{"formula": "VN", "sg": "P6̄m2", "case": "F trapped at a vacancy of N, F next to 6 V and 8 N", "xc": "r²SCAN", "remark": "not checked against measurements", "binding energy of interstitial fluorine to the vacancy excluding ZPE (positive for attraction) [eV]": 5.61, "interstitial F–vacancy binding energy including zero-point energy (positive = attractive) [eV]": 5.66}
{"formula": "W₂C", "sg": "P3̄1m", "case": "F trapped at a vacancy of C, the lowest of the inequivalent C sites, F next to 6 W and 1 C", "xc": "r²SCAN", "remark": "not checked against measurements; includes the vacancy's move to another kind of site", "binding energy of interstitial fluorine to the vacancy excluding ZPE (positive for attraction) [eV]": 0.11, "interstitial F–vacancy binding energy including zero-point energy (positive = attractive) [eV]": 0.09}